DFT results

Formula	Case	Theory	Remark	Result
amorphous MgAl2O4	F on O's site	DFT-HSE06	this method failed its lab check; a learned potential made the glass; often metastable	standard deviation over sites of the transition level above valence band (+1/0) 0.19 eV
amorphous O0.6Sr0.2Ti0.2	nitrogen interstitial (N_i)	DFT-HSE06	this method failed its lab check; a learned potential made the glass	standard deviation over sites of the transition level above valence band (0/-3) 0.28 eV; standard deviation over sites of the transition level above valence band (+1/-3) 0.22 eV
amorphous N-Si (42.9 at.% Si, balance N)	titanium interstitial (Ti_i)	DFT-HSE06	this method failed its lab check in oxides; a learned potential made the glass	standard deviation over sites of the transition level above valence band (+3/+2) 0.45 eV; standard deviation over sites of the transition level above valence band (+2/+1) 0.62 eV; standard deviation over sites of the transition level above valence band (+1/0) 0.47 eV; standard deviation over sites of the transition level above valence band (+3/+1) 0.31 eV; standard deviation over sites of the transition level above valence band (+2/0) 0.27 eV
amorphous O0.6Sc0.4	oxygen vacancy defect (Vac_O)	DFT-HSE06	this method failed its lab check; a learned potential made the glass	standard deviation over sites of the transition level above valence band (+2/+1) 0.29 eV; standard deviation over sites of the transition level above valence band (+1/0) 0.22 eV; standard deviation over sites of the transition level above valence band (0/-1) 0.22 eV; standard deviation over sites of the transition level above valence band (-1/-2) 0.14 eV; standard deviation over sites of the transition level above valence band (+2/0) 0.15 eV; standard deviation over sites of the transition level above valence band (0/-2) 0.09 eV